First-principles data

Task: estimate the r2SCAN result for C3 Ge12 Sn1 (Pm).
Answer: crystallographic density D_x 5.592 g/cm^3, mean nearest-neighbour distance 2.174 Å, unit cell dimension a 6.570 Å, lattice parameter b 3.770 Å, lattice constant c 12.48 Å and lattice angle β of the conventional cell 99.72 °

Task: estimate the r2SCAN result for Co3 Ni1 S6 (R-3).
Answer: crystallographic density D_x 4.822 g/cm^3, mean nearest-neighbour distance 2.238 Å, unit cell dimension a 5.757 Å, lattice constant c 15.40 Å and average distance from the Co site to its 6 nearest neighbors 2.252 Å

Q: What does r2SCAN give for Al3 Mn1 Pb2 Y3 (P-62m)?
A: The crystallographic density D_x is 6.627 g/cm^3, the mean nearest-neighbour distance is 2.833 Å, the unit cell dimension a is 7.353 Å, the lattice constant c is 4.372 Å and the average distance from the Pb site to its 9 nearest neighbors is 3.086 Å.

Q: What does r2SCAN give for BeZnSi2P4 (Fmm2)?
A: The crystallographic density D_x is 2.993 g/cm^3 and the mean nearest-neighbour distance is 2.208 Å.

Task: estimate the r2SCAN result for Ge2 Mo1 Si4 Ta2 (C222).
Answer: crystallographic density D_x 9.024 g/cm^3, mean nearest-neighbour distance 2.559 Å, unit cell dimension a 4.775 Å, lattice parameter b 8.380 Å, lattice constant c 6.580 Å and average distance from the Ta site to its 10 nearest neighbors 2.714 Å

Task: estimate the r2SCAN result for Cr1 Ir6 Nb1 (P4/mmm).
Answer: crystallographic density D_x 18.69 g/cm^3, mean nearest-neighbour distance 2.706 Å, unit cell dimension a 5.467 Å, lattice constant c 3.858 Å and average distance from the Nb site to its 12 nearest neighbors 2.748 Å

Q: What does HSE06 give for Hg2 Pb3 S4 Te1 (Imm2)?
A: The crystallographic density D_x is 6.324 g/cm^3, the mean nearest-neighbour distance is 2.720 Å, the unit cell dimension a is 4.405 Å, the lattice parameter b is 4.668 Å, the lattice constant c is 32.66 Å and the average distance from the Pb site to its 4 nearest neighbors is 2.894 Å.

Q: What does r2SCAN give for C2 Li2 Mg1 O6 (R-3)?
A: The crystallographic density D_x is 2.652 g/cm^3, the mean nearest-neighbour distance is 1.485 Å, the unit cell dimension a is 4.679 Å, the lattice constant c is 15.68 Å and the average distance from the Li site to its 6 nearest neighbors is 2.229 Å.

Q: What does r2SCAN give for Hg2 Pb1 Se1 Te2 (Cm)?
A: The crystallographic density D_x is 7.185 g/cm^3, the mean nearest-neighbour distance is 2.796 Å, the unit cell dimension a is 14.79 Å, the lattice parameter b is 4.567 Å, the lattice constant c is 6.828 Å and the lattice angle β of the conventional cell is 109.2 °.

Task: estimate the PBEsol result for Bi1 Hg1 P1 (R3m).
Answer: crystallographic density D_x 9.383 g/cm^3, mean nearest-neighbour distance 2.814 Å, unit cell dimension a 3.914 Å, lattice constant c 17.63 Å and average distance from the Bi site to its 3 nearest neighbors 2.735 Å

Q: What does r2SCAN give for Al2 Cu2 Hf2 Ir1 Pt1 (Pmmm)?
A: The crystallographic density D_x is 12.40 g/cm^3 and the mean nearest-neighbour distance is 2.711 Å.

Task: estimate the PBEsol result for Ag3O2 (R-3m).
Answer: crystallographic density D_x 7.412 g/cm^3, mean nearest-neighbour distance 2.013 Å, unit cell dimension a 6.425 Å, lattice constant c 6.686 Å and average distance from the Ag site to its 2 nearest neighbors 2.013 Å

Q: What does PBEsol give for Eu2 O2 Te1 (P-3m1)?
A: The crystallographic density D_x is 7.651 g/cm^3, the mean nearest-neighbour distance is 2.497 Å, the unit cell dimension a is 3.870 Å, the lattice constant c is 7.757 Å and the average distance from the Te site to its 6 nearest neighbors is 3.322 Å.

Task: estimate the PBEsol result for Ag1 In2 P1 (Cmcm).
Answer: crystallographic density D_x 7.165 g/cm^3, mean nearest-neighbour distance 2.590 Å, unit cell dimension a 10.36 Å, lattice parameter b 5.939 Å, lattice constant c 5.552 Å and average distance from the In site to its 15 nearest neighbors 3.349 Å

Q: What does PBEsol give for Au1 Pd3 Y2 (P4mm)?
A: The crystallographic density D_x is 10.15 g/cm^3, the mean nearest-neighbour distance is 2.905 Å, the unit cell dimension a is 3.571 Å, the lattice constant c is 8.898 Å and the average distance from the Pd site to its 10 nearest neighbors is 2.929 Å.

Task: estimate the r2SCAN result for C3 P1 Sc4 (R-3m).
Answer: crystallographic density D_x 3.609 g/cm^3, mean nearest-neighbour distance 2.362 Å, unit cell dimension a 3.320 Å, lattice constant c 35.69 Å and first-shell ⟨d⟩ at the Sc site 2.330 Å

Task: estimate the PBEsol result for B2 Ge1 Mn2 (Cmmm).
Answer: crystallographic density D_x 7.420 g/cm^3, mean nearest-neighbour distance 2.002 Å, unit cell dimension a 2.965 Å, lattice parameter b 10.91 Å, lattice constant c 2.825 Å and average distance from the Ge site to its 2 nearest neighbors 2.276 Å

Q: What does PBEsol give for Lu2RhCuGe4 (Amm2)?
A: The crystallographic density D_x is 9.415 g/cm^3, the mean nearest-neighbour distance is 2.525 Å, the unit cell dimension a is 4.254 Å, the lattice parameter b is 3.897 Å, the lattice constant c is 17.17 Å and the average distance from the Lu site to its 15 nearest neighbors is 3.184 Å.

Q: What does PBEsol give for Fe3Ge (Pm-3m) (+2% uniaxial strain along [001])?
A: The crystallographic density D_x is 8.632 g/cm^3, the mean nearest-neighbour distance is 2.514 Å, the shortest Ge–X distance (X in the first shell) is 2.514 Å, the maximum first-shell Ge–neighbour separation r_max is 2.550 Å and the mean transverse normal strain is -0.802 %.

Task: estimate the r2SCAN result for PbInAlF6 (P312).
Answer: crystallographic density D_x 4.861 g/cm^3, mean nearest-neighbour distance 1.996 Å, unit cell dimension a 5.915 Å, lattice constant c 5.221 Å and average distance from the Pb site to its 6 nearest neighbors 2.453 Å

Task: estimate the r2SCAN result for TiNiAl6 (C2/m) (C2/m order with 83% unlike pairs).
Answer: crystallographic density D_x 3.757 g/cm^3, mean nearest-neighbour distance 2.670 Å, unit cell dimension a 8.966 Å, lattice parameter b 11.60 Å, lattice constant c 7.508 Å and lattice angle β of the conventional cell 114.2 °

Task: estimate the r2SCAN result for Ag1 Ga1 Te2 (P3m1).
Answer: crystallographic density D_x 6.580 g/cm^3, mean nearest-neighbour distance 2.760 Å, unit cell dimension a 4.089 Å, lattice constant c 7.543 Å and first-shell ⟨d⟩ at the Te site 2.845 Å
Experiment gives Ag1 Ga1 Te2 (chalcopyrite, I-42d) a density of 6.05 g/cm³ (X-ray).

Q: What does r2SCAN give for Ir1 Pd3 (P63/mmc)?
A: The crystallographic density D_x is 14.36 g/cm^3, the mean nearest-neighbour distance is 2.726 Å, the unit cell dimension a is 5.493 Å, the lattice constant c is 4.528 Å and the average distance from the Ir site to its 12 nearest neighbors is 2.751 Å.

Q: What does PBEsol give for Cu4 Ge2 Pd5 Sb1 (P3m1)?
A: The crystallographic density D_x is 10.18 g/cm^3, the mean nearest-neighbour distance is 2.506 Å, the unit cell dimension a is 4.216 Å, the lattice constant c is 11.16 Å and the first-shell ⟨d⟩ at the Pd site is 2.815 Å.